| Formula | Symmetry | System | Theory | Remark | Result |
|---|---|---|---|---|---|
| SrBi3 | Pm-3m | - | PBEsol with spin–orbit coupling | - | temperature coefficient of resistivity at 300 K 0.34 % per K; specific electrical resistance at 77 K 11 μΩ cm; 8 nm wire resistivity at 300 K along the best of three axes 64 μΩ cm; 300 K current-weighted mean free path of conduction electrons 3.7 nm; Drude relaxation time at 300 K 3.9 fs; electronic thermal conductivity from the Wiedemann–Franz law at 300 K 15 W/m·K |
| ilmenite-type magnesium metasilicate | - | mobile holes (h⁺) | HSE06 with spin–orbit coupling | - | thermoelectric power (TEP) at 300 K with doping of 1e+18 per cubic centimetre 778 μV/K; thermoelectric power (TEP) at 300 K with doping of 1e+19 per cubic centimetre 580 μV/K; thermoelectric power (TEP) at 300 K with doping of 1e+20 per cubic centimetre 383 μV/K; thermoelectric power (TEP) at 300 K with doping of 1e+21 per cubic centimetre 199 μV/K |
| SrSiO3 | Pna21 | - | r2SCAN | without LO-TO splitting | ω$_{max}$(Γ) 1058 1/cm |
| Ni2V2O7 | P21/c | - | r²SCAN+U | - | mean onsite force constant of the nickel atoms 189 N/m; mean onsite force constant of the vanadium atoms 743 N/m; mean onsite force constant of the oxygen atoms 253 N/m |
| Ge3As2Se6 | R-3m | - | r²SCAN+rVV10 and r²SCAN | - | orientationally averaged clamped-ion permittivity 40.58 |
| AgCu$_{2}$VSe$_{4}$ | P$\bar{4}$2m, #111 | - | r2SCAN | - | Ag root mean square displacement (1D RMSD) at 298 K 0.151 Å; Cu root mean square displacement (1D RMSD) at 298 K 0.127 Å; V root mean square displacement (1D RMSD) at 298 K 0.094 Å; Se root mean square displacement (1D RMSD) at 298 K 0.114 Å |
| CdTiO$_{3}$ (cadmium metatitanate) | Pmc2$_{1}$, #26 | - | r2SCAN | signs depend on the cell's orientation | nonlinear optical coefficient d$_{33}$ 19.4 pm/V; nonlinear optical coefficient d$_{32}$ 7.79 pm/V; nonlinear optical coefficient d$_{31}$ 6.39 pm/V |
| PtP$_{2}$O$_{6}$ | Pmna, #53 | - | r2SCAN | - | E$_{hull}$ 0.0 meV per atom; energy of cohesion 5.10 eV per atom; mass density 4.79 g/cm3; SOC-corrected formation energy -1.818 eV per atom |